| Formula | Symmetry | Theory | Remark | Formation energy [eV/atom] |
|---|---|---|---|---|
| AlB6Sb7 | No. 146 | PET-OMat-S (machine-learned potential) | - | 0.38 |
| BaPbCl4 | P4/mmm | SCAN | - | -2.12 |
| La5SbBi4 | I4/m | r2SCAN | - | -1.37 |
| MoTi2C2 | No. 187 | LDA | doubtful: it includes the strain energy of another functional's geometry | -0.57 |
| ordered Mg0.2Cd0.4Zn0.4O | No. 119 | PBEsol | - | -1.52 |
| MgAlInSiO6 | R3 | r2SCAN+rVV10 | - | -2.84 |
| InIr7 | No. 225 | rMS-RPBEl | - | 0.07 |
| Ga2AgNaSe4 | No. 121 | HSE06 | - | -0.74 |
| PdMoTiTa | No. 99 | r2SCAN+rVV10 | - | -0.33 |
| W2Ti2HfN5 | No. 160 | SCAN+rVV10 | doubtful: it includes the strain energy of another functional's geometry | -1.15 |
| Ni5Zn | No. 189 | LDA | doubtful: it includes the strain energy of another functional's geometry | -0.06 |
| CsIBr6 | No. 12 | TM | - | -0.72 |